DFT results

With r2SCAN, we obtain for CaAgAs in F-43m (on the lattice of CaAgSb) a mean distance to the nearest neighbour of 2.944 Å and a mean distance from the As site to its 4 nearest neighbours of 2.944 Å.
Calculations on hexagonal BaHOCl in P6$_{3}$mc, hexagonal (using the BaHOBr cell parameters) with r2SCAN yield a mean distance to the nearest neighbour of 1.940 Å and a mean distance from the Cl site to its 13 nearest neighbours of 3.488 Å.
With r2SCAN, we obtain for orthorhombic RhPtZnCd in Pmmm, orthorhombic (using the RhPtZnIn cell parameters) a mean distance to the nearest neighbour of 2.720 Å and a mean distance from the Cd site to its 12 nearest neighbours of 2.811 Å.
Calculations on rhombohedral Sc$_{2}$Au$_{3}$In$_{2}$ in R$\bar{3}$m, rhombohedral (using the Sc$_{2}$Rh$_{3}$In$_{2}$ cell parameters) with r2SCAN yield a mean distance to the nearest neighbour of 2.701 Å and a mean distance from the Au site to its first shell of neighbours of 2.888 Å.
With r2SCAN, we obtain for monoclinic BaNi$_{2}$Al$_{2}$ in C2/m, monoclinic (using the BaNi$_{2}$Ga$_{2}$ cell parameters) a mean distance to the nearest neighbour of 2.529 Å and a mean distance from the Al site to its 4 nearest neighbours of 2.358 Å.
With r2SCAN, we obtain for orthorhombic TaBiV$_{2}$O$_{10}$ in Amm2, orthorhombic (using the TaNbV$_{2}$O$_{10}$ cell parameters) a mean distance to the nearest neighbour of 1.785 Å and a mean distance from the Bi site to its 5 nearest neighbours of 2.043 Å.
With r2SCAN, we obtain for rhombohedral Mg$_{2}$Mn$_{5}$STe$_{6}$ in R3m, rhombohedral (using the Mg$_{2}$Zn$_{5}$STe$_{6}$ cell parameters) a mean distance to the nearest neighbour of 2.619 Å and a mean distance from the Mn site to its 4 nearest neighbours of 2.652 Å.
With r2SCAN, we obtain for trigonal Cd$_{5}$ZnSe$_{6}$ in P3m1, trigonal (using the Cd$_{5}$ZnS$_{6}$ cell parameters) a mean distance to the nearest neighbour of 2.494 Å and a mean distance from the Se site to its 4 nearest neighbours of 2.514 Å.
Calculations on tetragonal WRh$_{4}$ in I4/m, tetragonal (using the CrRh$_{4}$ cell parameters) with r2SCAN yield a mean distance to the nearest neighbour of 2.654 Å and a mean distance from the W site to its 12 nearest neighbours of 2.675 Å.
With r2SCAN, we obtain for In6Sb3Te2Se in C2/m (on the lattice of Y6Sb3Te2Se) a mean distance to the nearest neighbour of 3.005 Å and a mean distance from the In site to its 6 nearest neighbours of 3.062 Å.
Calculations on trigonal Ge$_{3}$S$_{3}$Se$_{2}$Te in P3m1, trigonal (using the Hf$_{3}$S$_{3}$Se$_{2}$Te cell parameters) with rVV10 yield a mean distance to the nearest neighbour of 2.670 Å and a mean distance from the Ge site to its first shell of neighbours of 2.595 Å.
Calculations on monoclinic VZn$_{5}$ in P2/m, monoclinic (using the ZrZn$_{5}$ cell parameters) with r2SCAN yield a mean distance to the nearest neighbour of 2.680 Å and a mean distance from the V site to its 12 nearest neighbours of 2.793 Å.
Calculations on hexagonal BeCd$_{2}$STe$_{2}$ in P6$_{3}$mc, hexagonal (using the BeZn$_{2}$STe$_{2}$ cell parameters) with r2SCAN yield a mean distance to the nearest neighbour of 2.363 Å and a mean distance from the Cd site to its 4 nearest neighbours of 2.572 Å.
With r2SCAN, we obtain for YInO3 in Pnma (+0.75% shear strain between [001] and [010]) a mean distance to the nearest neighbour of 2.165 Å, a shortest distance from O to its first shell of neighbours of 2.130 Å and a longest distance from O to its first shell of neighbours of 2.313 Å.
With r²SCAN+D3(BJ), we obtain for trigonal Sc$_{2}$CH$_{2}$ in P$\bar{3}$m1, trigonal (using the Sc$_{2}$CF$_{2}$ cell parameters) a mean distance to the nearest neighbour of 2.182 Å and a mean distance from the H site to its 3 nearest neighbours of 2.156 Å.
With r2SCAN, we obtain for cubic MgY$_{3}$N in Pm$\bar{3}$m, cubic (using the MgSc$_{3}$N cell parameters) a mean distance to the nearest neighbour of 2.447 Å and a mean distance from the Y site to its 2 nearest neighbours of 2.260 Å.
With r2SCAN, we obtain for Ba2CaNbO6 in C2/m (-4.5% uniaxial strain along [100], other dimensions held) a mean distance to the nearest neighbour of 2.136 Å, a shortest distance from Nb to its first shell of neighbours of 1.958 Å and a longest distance from Nb to its first shell of neighbours of 1.981 Å.
With r²SCAN+rVV10, we obtain for tetradymite (Bi2Te2S) in R-3m (-3% uniaxial strain along [11-20], other dimensions held) a mean distance to the nearest neighbour of 2.990 Å, a shortest distance from Te to its first shell of neighbours of 3.011 Å and a longest distance from Te to its first shell of neighbours of 3.025 Å.
With r2SCAN, we obtain for tetragonal ScZr$_{2}$Si in I$\bar{4}$m2, tetragonal (using the ScZr$_{2}$Al cell parameters) a mean distance to the nearest neighbour of 3.046 Å and a mean distance from the Si site to its 12 nearest neighbours of 3.104 Å.
Calculations on tetragonal RuCuAl in P4/nmm, tetragonal (using the FeCuAl cell parameters) with r2SCAN yield a mean distance to the nearest neighbour of 2.488 Å and a mean distance from the Ru site to its 14 nearest neighbours of 2.744 Å.
Calculations on SiB in R3m (on the lattice of AlB) with r2SCAN yield a mean distance to the nearest neighbour of 1.968 Å and a mean distance from the Si site to its first shell of neighbours of 2.330 Å.
With r2SCAN, we obtain for tetragonal NaAlS$_{2}$ in I$\bar{4}$2d, tetragonal (using the AgAlS$_{2}$ cell parameters) a mean distance to the nearest neighbour of 2.321 Å and a mean distance from the Na site to its 4 nearest neighbours of 2.610 Å.
With PBEsol, we obtain for cubic barium gadolinium tantalate (Ba$_{2}$GdTaO$_{6}$) in Fm$\bar{3}$m, cubic (using the Ba$_{2}$ScTaO$_{6}$ cell parameters) a mean distance to the nearest neighbour of 2.155 Å and a mean distance from the Gd site to its 6 nearest neighbours of 2.157 Å.
With r2SCAN, we obtain for wolframite-type gallium tantalate in P2/c, monoclinic (+1% uniaxial deformation along [100], cell otherwise fixed) a mean distance to the nearest neighbour of 1.933 Å, a shortest distance from Ga to its first shell of neighbours of 1.961 Å and a longest distance from Ga to its first shell of neighbours of 2.051 Å.
With r²SCAN+rVV10, we obtain for monoclinic AlB$_{3}$N$_{4}$ in Pm, monoclinic (-1.5% uniaxial deformation along [001], cell otherwise fixed) a mean distance to the nearest neighbour of 1.536 Å, a shortest distance from N to its first shell of neighbours of 1.467 Å and a longest distance from N to its first shell of neighbours of 1.625 Å.
With r2SCAN, we obtain for hexagonal Al$_{2}$InP$_{3}$ in P6$_{3}$22, hexagonal ((10$\bar{1}$0) biaxial strain, ε$_{∥}$ = -3.6%, ε$_{⊥}$ = 0) a mean distance to the nearest neighbour of 2.505 Å, a shortest distance from Al to its first shell of neighbours of 2.462 Å and a longest distance from Al to its first shell of neighbours of 2.611 Å.
Calculations on tetragonal CuAu$_{2}$In in P4/mmm, tetragonal (using the PdAu$_{2}$In cell parameters) with r2SCAN yield a mean distance to the nearest neighbour of 2.908 Å and a mean distance from the Cu site to its 12 nearest neighbours of 2.914 Å.
With r2SCAN, we obtain for rhombohedral Al$_{3}$BP$_{4}$ in R3m, rhombohedral (using the Al$_{3}$BAs$_{4}$ cell parameters) a mean distance to the nearest neighbour of 2.299 Å and a mean distance from the P site to its first shell of neighbours of 2.373 Å.
Calculations on orthorhombic Ca$_{3}$MgO$_{4}$ in Cmmm, orthorhombic (+1.6% uniaxial deformation along [001], cell otherwise fixed) with r2SCAN yield a mean distance to the nearest neighbour of 2.303 Å, a shortest distance from Ca to its first shell of neighbours of 2.334 Å and a longest distance from Ca to its first shell of neighbours of 2.415 Å.
With r2SCAN, we obtain for KGeO6I in P312 (+2.4% uniaxial strain along [1-100], other dimensions held) a mean distance to the nearest neighbour of 1.994 Å, a shortest distance from Ge to its first shell of neighbours of 1.906 Å and a longest distance from Ge to its first shell of neighbours of 1.925 Å.
With r2SCAN, we obtain for orthorhombic yttrium oxyorthogermanate (Y$_{2}$GeO$_{5}$) in Cmc2$_{1}$, orthorhombic (using the Bi$_{2}$GeO$_{5}$ cell parameters) a mean distance to the nearest neighbour of 1.971 Å and a mean distance from the Y site to its 6 nearest neighbours of 2.314 Å.
With r2SCAN, we obtain for orthorhombic Ga$_{2}$Al$_{3}$P$_{5}$ in Imm2, orthorhombic (using the Ga$_{2}$Al$_{3}$As$_{5}$ cell parameters) a mean distance to the nearest neighbour of 2.454 Å and a mean distance from the P site to its 4 nearest neighbours of 2.457 Å.